Relaxed structures from a DFT study of these cases:
- interstitial N in OsSi (Pm-3m)
- interstitial N next to a vacancy of Si in OsSi (Pm-3m)
- the rearranged defect that began as N on Os's site in OsSi (Pm-3m)

They can include metastable forms and reference structures, such as a clean host or a free molecule. Learned potentials proposed many of the starting structures, and made any amorphous part.

A periodic cell (NOs107Si108), relaxed in r2SCAN:
216
Lattice="8.8081 8.8081 8.8081 -8.8081 8.8081 -8.8081 -8.8081 8.8081 8.8081" pbc="T T T"
Si -8.718 8.898 -8.711
Si -8.718 8.898 -5.969
Si -5.946 11.67 -5.618
Os -4.402 4.403 -4.402
Os -7.367 10.249 -4.412
Si -2.939 5.869 -2.936
Si -5.869 8.794 -2.937
Si -2.928 8.797 -2.927
Si -8.822 11.747 -2.937
Si -5.868 11.748 -2.892
Si -11.747 14.677 -2.936
Si -2.924 14.693 -2.92
Os -4.406 4.406 -1.47
Os -4.406 7.341 -1.467
Os -1.471 7.345 -1.468
Os -7.347 10.269 -1.474
Os -4.407 10.276 -1.468
Os -1.472 10.279 -1.467
Os -13.21 13.211 -1.47
Os -10.276 13.21 -1.467
Os -7.34 13.209 -1.468
Os -4.401 13.215 -1.472
Os -1.467 13.213 -1.467
Os -10.272 16.145 -1.468
Os -7.337 16.144 -1.467
Si -2.939 2.947 -0.005
Si -2.944 5.872 0.004
Si -0.025 5.886 -0.001
Si -5.875 8.805 0
Si -2.941 8.812 0.001
Si -0.006 8.82 -0.003
Si -8.811 11.741 0
Si -5.873 11.743 0.004
Si -2.935 11.748 0.001
Si 0.001 11.751 0.001
Si -14.669 14.677 -0.005
Si -11.744 14.673 0.004
Si -8.805 14.676 0.001
Si -5.868 14.681 0.001
Si -2.926 14.69 0.007
Si -0.004 14.691 -0.005
Si -11.73 17.591 -0.001
Si -8.796 17.61 -0.003
Si 0.021 2.89 0.053
Si -14.726 17.638 0.053
Os -1.441 1.481 1.468
Os -1.516 4.425 1.468
Os 1.359 4.52 1.468
Os -7.342 7.341 1.468
Os -4.411 7.341 1.468
Os -1.478 7.356 1.468
Os 1.451 7.386 1.468
Os -10.275 10.274 1.468
Os -7.34 10.277 1.468
Os -4.407 10.277 1.468
Os -1.47 10.286 1.468
Os 1.47 10.3 1.468
Os -10.275 13.206 1.468
Os -7.34 13.209 1.468
Os -4.403 13.213 1.468
Os -1.469 13.216 1.468
Os 1.464 13.234 1.468
Os -13.191 16.1 1.468
Os -10.26 16.138 1.468
Os -7.33 16.146 1.468
Os -4.4 16.148 1.468
Os -16.136 16.176 1.468
Os -1.466 16.15 1.468
Os -13.097 18.976 1.468
Os -10.23 19.068 1.468
Os -4.383 19.08 1.468
Si -2.939 2.947 2.941
Si 0.021 2.89 2.883
Si -2.944 5.872 2.932
Si -0.025 5.886 2.937
Si 2.934 5.896 2.947
Si -5.875 8.805 2.936
Si -2.941 8.812 2.935
Si -0.006 8.82 2.939
Si -8.811 11.741 2.936
Si -5.873 11.743 2.932
Si -2.935 11.748 2.935
Si 2.935 11.747 2.936
Si 0.001 11.751 2.935
Si -14.669 14.677 2.941
Si -11.744 14.673 2.932
Si -8.805 14.676 2.935
Si -5.868 14.681 2.935
Si -2.926 14.69 2.929
Si -0.004 14.691 2.942
Si -14.726 17.638 2.883
Si -11.73 17.591 2.937
Si -8.796 17.61 2.939
Si -5.865 17.617 2.935
Si -2.925 17.612 2.942
Si -11.721 20.55 2.947
Os -4.406 4.406 4.406
Os -1.46 4.405 4.399
Os 1.462 4.414 4.4
Os -4.406 7.341 4.403
Os -1.471 7.345 4.404
Os 1.464 7.341 4.404
Os 4.404 7.333 4.406
Os -7.347 10.269 4.41
Os -4.407 10.276 4.404
Os -1.472 10.279 4.403
Os 1.465 10.275 4.404
Os 4.402 10.273 4.406
Os -10.276 13.21 4.403
Os -7.34 13.209 4.404
Os -4.401 13.215 4.408
Os -1.467 13.213 4.403
Os 1.47 13.207 4.404
Os -10.272 16.145 4.404
Os -7.337 16.144 4.403
Os -4.403 16.15 4.403
Os 1.472 16.141 4.408
Os -13.211 16.156 4.399
Os -1.46 16.156 4.397
Os -13.203 19.079 4.4
Os -10.275 19.08 4.404
Os -7.341 19.081 4.404
Os -4.409 19.086 4.404
Os -1.475 19.089 4.408
Os -7.343 22.019 4.406
Si -5.868 11.748 5.828
Si -0.011 5.88 5.881
Si 2.931 5.87 5.867
Si -5.869 8.794 5.873
Si -2.928 8.797 5.863
Si 0.002 8.81 5.872
Si 2.936 8.81 5.873
Si 5.875 8.813 5.879
Si -8.822 11.747 5.873
Si -2.938 11.739 5.877
Si 0.002 11.744 5.871
Si 2.935 11.743 5.872
Si 5.875 11.737 5.879
Si -8.819 14.688 5.863
Si -5.877 14.678 5.877
Si -2.924 14.693 5.857
Si 0.005 14.683 5.865
Si 2.929 14.683 5.865
Si -8.806 17.619 5.872
Si -5.872 17.618 5.871
Si -2.934 17.621 5.865
Si -0.022 17.594 5.879
Si -11.746 20.547 5.867
Si -2.933 20.545 5.865
Si -8.806 20.552 5.873
Si -5.873 20.551 5.872
Si -8.804 23.491 5.879
Si -5.879 23.491 5.879
Os -4.403 7.348 7.345
Os 4.405 7.342 7.341
Os 7.348 7.348 7.347
Os -7.367 10.249 7.348
Os -4.395 10.271 7.344
Os -1.467 10.272 7.34
Os 1.467 10.273 7.341
Os 4.399 10.278 7.341
Os 7.333 10.28 7.336
Os -10.269 13.213 7.345
Os -7.346 13.222 7.344
Os -1.475 13.213 7.338
Os 1.465 13.211 7.338
Os -7.344 16.149 7.34
Os -4.404 16.141 7.338
Os -1.469 16.147 7.341
Os 1.466 16.144 7.344
Os -7.343 19.083 7.341
Os -4.406 19.081 7.338
Os -1.472 19.083 7.344
Os -7.339 22.015 7.341
Os -7.336 24.95 7.336
Os -4.417 13.199 7.361
Si -5.946 11.67 8.554
Si 2.943 8.809 8.809
Si 5.883 8.804 8.803
Si -2.913 11.742 8.797
Si 0.003 11.742 8.816
Si 2.938 11.744 8.808
Si -5.874 14.704 8.797
Si -2.933 14.683 8.807
Si 0.002 14.679 8.807
Si 2.933 14.677 8.809
Si -5.874 17.619 8.816
Si -2.937 17.619 8.807
Si -0.003 17.613 8.809
Si -2.94 20.549 8.809
Si -5.873 20.555 8.808
Os 1.492 10.278 10.276
N -5.859 11.757 10.276
Os -1.458 13.22 10.276
Os 1.462 13.209 10.276
Os 4.381 13.211 10.276
Os -4.339 13.278 10.276
Os -4.396 16.159 10.276
Os -1.465 16.151 10.276
Os -4.407 19.078 10.276
Os -4.406 21.997 10.276
Si 0.003 11.742 11.737
Si 2.938 11.744 11.744
Si -2.933 14.683 11.745
Si 0.002 14.679 11.745
Si 2.933 14.677 11.743
Si -5.874 17.619 11.737
Si -2.937 17.619 11.745
Si -0.003 17.613 11.743
Si -2.94 20.549 11.743
Os -4.417 13.199 13.191
Os -1.475 13.213 13.214
Os -1.469 16.147 13.211
Os 1.466 16.144 13.208
Os -1.472 19.083 13.208
Si -0.022 17.594 14.673
